When the (001) surface plane of tetragonal IrOsThSiP (P4/nmm) is calculated with PET-MAD, on structures that it relaxed and DFT didn't (remark: on the Th side of (001), nearest to Ir), the ΔE‡(N2* dissociation, MLIP//MLIP) is 1.26 eV, the transition-state energy for N2 dissociation (MLIP energies and geometries) is -0.74 eV and the MLIP energy of adjacent coadsorbed N2 fragments (MLIP-relaxed structures) is -2.25 eV.

We ran PET-MAD, on structures that it relaxed and DFT didn't on the (101) surface plane of orthorhombic TcHoSi (Pnma) (remark: on (101), nearest to Tc) and found that its ΔE‡(N2* dissociation, MLIP//MLIP) is 1.00 eV and its MLIP energy of adjacent coadsorbed N2 fragments (MLIP-relaxed structures) is -1.31 eV.